Simulation summary

Compound & Case & Theory & Remark & Log10 of the equilibrium fractional coverage by the intact molecule, ignoring reactions (250 °C) \\
\hline
a-SiO$_{2}$ slab with 4.1 surface OH per nm² & bis(ethylcyclopentadienyl)ruthenium adsorbed on a full inhibitor layer of bis(dimethylamino)dimethylsilane (bound by SiMe2(NMe2)2 + H* → SiC4H12N* + C2H7N; 2.1 per nm²), less one molecule per cell,, at a gas pressure of 10 Pa, in a 1.45 nm² simulation cell & transition-state theory on rev-vdW-DF2//r2SCAN+rVV10 & not checked against measurements; one patch of a glass that a learned potential made; the reference layer relaxed to a lower form; the slab has a lower form; with estimated vibrations & -6.8 \\
amorphous Si$_{3}$N$_{4}$ film surface with NH$_{2}$ and NH site densities of 4.3 and 4.3 nm⁻², respectively & bis(ethylcyclopentadienyl)ruthenium adsorbed on a full inhibitor layer of butyltrihydroxysilane (bound by Si(nBu)(OH)3 + NH2* → SiC4H11O3* + NH3; 3.4 per nm²), at a gas pressure of 10 Pa, in a 1.16 nm² simulation cell & transition-state theory on r2SCAN+rVV10 & not checked against measurements; one patch of a glass that a learned potential made; the slab has a lower form; with estimated vibrations & -6.0 \\